Compound	Space group	Case	Method	Remark	Result
wurtzite BeO	-	interstitial As atom	r2SCAN meta-GGA	this charge state isn't settled	closest arsenic–oxygen distance, charge state +5 1.80 Å; closest arsenic–oxygen distance, charge state +3 1.79 Å; closest arsenic–oxygen distance, charge state +1 1.83 Å; closest arsenic–oxygen distance, charge state 0 1.78 Å; closest arsenic–oxygen distance, charge state -1 1.84 Å
oxygen vacancy in amorphous Ga–Zn–O (Ga:Zn = 5:1)	-	Fermi level at the conduction band minimum, against ½O2	HSE06 hybrid DFT	a learned potential made the glass; not checked against measurements	σ(E_f,min + Em,LR) over samples, q = +2 0.25 eV
interstitial carbon at an asymmetric 22° grain boundary in hexagonal close-packed ruthenium, boundary planes (10 -9 -1 7)/(5 -11 6 7)	-	site ranked 1 of 101 from the most stable by a learned potential, 0.84 solute atoms per nm²	DFT (PBEsol)	not checked against measurements; the solute changed the boundary's structure; may depend on the cell's size	binding energy relative to the solute's most stable bulk Ru site, negative when bound -1.92 eV
gaseous Ta(NtBu)H	-	name: (tert-butylimido)hydridotantalum	CCSD(T)//ωB97X-D3(BJ)	not checked against measurements; spin-contaminated; lacks the spin-orbit correction	vertical detachment energy of the anion 1.18 eV
pair of neutral S and Rb atoms in vacuum	-	lowest electronic state found, relative to the separate atoms	scalar-relativistic CCSD(T)	not checked against measurements	interaction energy ΔE_int at 1.8 Å 4.763 eV; interaction energy ΔE_int at 2 Å 1.160 eV; interaction energy ΔE_int at 2.2 Å -0.791 eV; interaction energy ΔE_int at 2.4 Å -1.776 eV
clean Cu(111) surface	-	C atom (bonded to H, C and N; one of 2 alike) of intact adsorbed 1,3-dimethylimidazol-2-ylidene, coverage 1.14 per nm²	RPBE ΔSCF on r²SCAN+rVV10 geometries	its lab check passed, but had no case like this; the hole is probably overscreened in this small cell; a charge-transfer final state, so the main line may lie higher	C 1s BE (vs. EF, one-point calibration to experiment) 286.09 eV
F atom transfer from adsorbed PF2 to the Al-terminated RuAl(100) surface, leaving PF*	-	-	RPBE//rev-vdW-DF2	further bonds break past the saddle	activation barrier relative to the adsorbed reactant 0.21 eV
a free-standing (111) film of 5 cation layers cut from monoclinic (P21/c) Hf0.5Zr0.5O2	-	Hf and Zr in alternate planes, with 4 × (O replaced by NH) on each face per 49 Å² cell	r²SCAN+rVV10	not checked against measurements; sensitive to the arrangement of H	effective coordination number (ECN) in cation layer 1, counting from the face with higher E_vac 5.5; effective coordination number (ECN) in cation layer 2, counting from the face with higher E_vac 6.8; effective coordination number (ECN) in cation layer 3, counting from the face with higher E_vac 6.7; effective coordination number (ECN) in cation layer 4, counting from the face with higher E_vac 6.8; effective coordination number (ECN) in cation layer 5, counting from the face with higher E_vac 5.6
a-Si3N4 with 4.3 NH2 sites and 4.3 NH sites per nm² of surface	-	surface N atom (bonded to 3 Si; 3.7 Å below the adsorbate-free surface's top heavy atom) beside reacted CF3COOH (split into C2F3O2 (on Si) and H (on N)), coverage 0.86 per nm²	r²SCAN+rVV10	one small patch, and a learned potential made the glass; the surface is metastable, as it has a lower form; other products may be lower	shortest N–Si bond length 1.74 Å; distance from N to its farthest bonded Si neighbor 1.81 Å
GaN(10-10), with one NH2 on each top Ga and one H on each top N	-	surface N atom (bonded to 2 H and Ga, and to Hf of the adsorbate; 0.1 Å above the adsorbate-free surface's top heavy atom) beside the adsorbed product of the step N-H* + HfCl4 → N-HfCl3* + HCl, coverage 1.01 per nm²	PBEsol ΔSCF on r²SCAN+rVV10 geometries	its lab check passed, but had no case like this; the product may have lower forms	binding energy Eb of the nitrogen 1s level with respect to the vacuum level of the surface without adsorbates (calibrated to one measured line) 402.95 eV; N 1s core-level shift with respect to the substrate line 1.72 eV
thiophene adsorbed on dried amorphous SiO2, with strained, exposed Si and 1.4 free OH per nm²	-	coverage 0.69 per nm², intact	r²SCAN+rVV10	one small patch, and a learned potential made the glass; the surface is metastable, as it has a lower form	total Bader charge summed over the adsorbate atoms, net of nuclear charge 0.05 e; vacuum-level change caused by the adsorbate -0.14 eV
wz-AlN:Li,Hf with 2.08% Li and 4.17% Hf as percentages of all cation sites	-	stress-free, one quasi-random Al45Hf2LiN48 cell	r²SCAN+rVV10	this method missed its lab check	basal-plane high-frequency permittivity ε∞,11, 3 ∥ c 4.34; optical dielectric constant along the c-axis 4.55
tetragonal YB4 (yttrium boride)	P4/mbm, no. 127	r2SCAN structure	r²SCAN + Boltzmann transport with a constant mean free path	this method missed its lab check; the bands' parts of the mean Hall coefficient nearly cancel, so unequal scattering could change even its sign; so anisotropic that a polycrystal's value can lie far from the mean	low-field Hall coefficient R0 for H ∥ a at T = 295 K -1.05 ×10⁻¹⁰ m³/C; low-field ordinary Hall coefficient RH at 295 K for B ∥ c -16.5 ×10⁻¹⁰ m³/C; directional mean of the ordinary Hall coefficient for ωcτ ≪ 1 at 295 K (RH < 0 for electrons) -6.19 ×10⁻¹⁰ m³/C
F on O's site in amorphous InGaZnO4 (cooled at 3 K/ps)	-	at an O site originally bonded to Ga at 1.85 Å, Zn at 1.96 Å, In at 2.16 Å, In at 2.38 Å, Fermi level at the conduction band minimum, against ½F2 and ½O2	HSE06 (relaxed in HSE06)	a learned potential made the glass; not checked against measurements; one site in one model	energy of formation for charge state +1 0.00 eV
Ti in place of one Al atom 5.4 Å below the Al-terminated Al3Ti(110) surface	-	-	BEEF-vdW on rescaled rev-vdW-DF2 geometries	the same calculation in rev-vdW-DF2 missed its lab check on pure metals	formation energy of substitutional Ti on the Al site (referenced to the elemental solids) 0.79 eV
amorphous In-Ga mixed oxide with a molar In-to-Ga ratio of 1:2	-	In atom (neighbours O at 2.08, 2.09, 2.23, 2.28, 2.30 and 2.38 Å; nearest metal In at 3.03 Å; 4.56 Å from the defect) at an O vacancy (charge +1; the missing O was bonded to 2 In and 1 Ga; nearest metals Ga at 1.9 Å, In at 2.7 Å, Ga at 3.0 Å, Ga at 3.2 Å and In at 3.2 Å)	LAK on r²SCAN geometries	a learned potential made the glass; it may ionize in a larger cell; this form is never the stable one in HSE06	s-channel spin population in the atom's projector augmented-wave sphere 0.002 electrons; spin-up minus spin-down p occupancy of the atom's PAW sphere 0.000 electrons; spin-up minus spin-down d occupation in the atom's PAW sphere 0.000 electrons
A15 V3Al	-	-	RPBE//rev-vdW-DF2	has imaginary modes	enthalpy of formation at 298 K (harmonic approximation) -0.137 eV atom⁻¹
HfO2 (monoclinic, P21/c)	-	clamped to the polar phase's (011) plane at -1% biaxial strain, in its own lowest orientation	r²SCAN+rVV10	-	unit-cell angle β 95.5 deg; V per cation 35.30 Å³; mean in-plane stress (tensile positive) 7.9 GPa
delta-Ni2Al3	-	-	r²SCAN with spin–orbit coupling	not checked against measurements	a-axis ρ₀λ figure of merit in the constant-mean-free-path approximation 12.3 ×10⁻¹⁶ Ω m²; ρλ along the c axis at constant λ 20.8 ×10⁻¹⁶ Ω m²; ρλ averaged over directions at constant λ 14.3 ×10⁻¹⁶ Ω m²
Si0.5Ge0.5(100)(2×1) with one H per dimer atom	-	etch step H2O2(g) → H2O (near the surface, with no covalent bond to it) + O (on its neighbour Ge and the site's own Si), with the surface's Ge-Si parted (the first reaction of H2O2 near the Si-Ge dimer bond of (*Ge)2(*GeH)SiH), at a site where one Si atom starts bonded to H at 1.49, Ge at 2.38, Ge at 2.39, Ge at 2.44 Å, 1.22 nm² cell	r²SCAN+rVV10	this method missed its lab check on barriers; another bond may react more easily; one random arrangement of the alloy	intrinsic barrier from the adsorbed state 0.66 eV; transition-state energy vs. reactants at infinite separation 0.39 eV; backward reaction barrier 4.64 eV; overall energy barrier (largest energy rise from any state to any later state) 0.66 eV
hydroxyl-terminated bixbyite In2O3(111) with 3.4 bridging OH groups per square nanometer	-	C atom (in C9H24HfN3; bonded to 3 H and C; one of 3 alike) of the adsorbed product of the step O-H* + Hf(NEtMe)4 → O-Hf(NEtMe)3* + HNEtMe, coverage 0.56 per nm²	r²SCAN ΔSCF on r²SCAN+rVV10 geometries	its lab check passed, but had no case like this; the product may have lower forms	binding energy Eb of the carbon 1s level with respect to the vacuum level of the surface without adsorbates (calibrated to one measured line) 288.70 eV
ZrO2 in the monoclinic P21/c phase, Nb substituting on 12.5% of cation sites and N on 6.25% of anion sites	-	stress-free, one quasi-random Zr28Nb4O60N4 cell	r²SCAN+rVV10	-	unit-cell angle β 99.3 deg; V per cation 34.73 Å³
the aqueous cleavage of the Si-N bond of SiF3-N(SiH3)2 (a cluster model of silicon nitride) by HCl	-	3 further explicit waters, etchant at 1 mol/L, its parts already together, associative path	LC-ωPBE-D3(BJ)/SMD//B3LYP-D4	this method missed its lab check; the change with temperature is unreliable; ωB97M-V's Si-N barriers are far below those from measured etch rates	lg(k/s⁻¹) per bond from Eyring theory at 80 °C and c(preassociated etchant) = 1 mol/L 4.1
antipolar orthorhombic (Pbca) HfO2 with Mg on 3.12% of the cation sites and compensating vacancies on 1.56% of the O sites	-	clamped to the polar phase's (001) plane at -2% biaxial strain, in its own lowest orientation, one quasi-random Hf31MgO63 cell	r²SCAN+rVV10	-	mean Mg charge state from Bader partitioning, positive for electron loss 1.77 e; mean Hf charge state from Bader partitioning, positive for electron loss 2.73 e; mean O charge state from Bader partitioning, positive for electron loss -1.37 e